4H-SiC (P63mc), Sc on Si's site next to interstitial O, 4H polytype, charge +1, spin 1, on the quasi-cubic site of Si, about C1 symmetry, nucleus: Si with 4 C at 1.85 to 1.88 Å, 3.76 Å from the atom with the most spin by PBEsol on HSE06 geometries (remark: the ground state is unsure; the isotropic part lacks core polarization) => Fermi-contact hyperfine coupling a for silicon-29 6.09 MHz, ²⁹Si dipolar hyperfine coupling T (A∥ = a$_{iso}$ + 2T) -0.61 MHz